| compound | space group | system | theory | result |
|---|---|---|---|---|
| InBN2 | R3m, rhombohedral | pressure: 8 GPa | HSE06@PBE | calculated direct gap E_g,dir 1.886 eV |
| PtNi3GeSi3 | Pm, monoclinic | biaxial ε_∥ = +4.5%, (010) plane | GGA-PBE | calculated E_g 0.00 eV |